First-principles data

## CoFe2 in P-3m1, +3% (0001) biaxial strain
LDA results
N(E) within ~0.2 eV of EF: 0.564 states/eV per atom
spin polarisation in the vicinity of the Fermi level: -31.31 %
largest local spin magnetic moment μ_spin: 2.646 μB